| crystal | symmetry | method | remark | result |
|---|---|---|---|---|
| Cu3Ag2Co3 | P3m1 | PET-OMat-S (machine-learned potential) | without LO-TO splitting | highest phonon wavenumber at q = 0 (without LO–TO splitting) 289 cm^-1 |
| CdAg2SiS4 | I-42m | LDA | - | m_e* 0.18 mₑ |
| Nb3NiMo4 | P4/mmm | PBEsol | - | incompressibility 235 GPa |
| AlFrO2 | Fd-3m | HSE06 | - | heat of formation -2.51 eV per atom |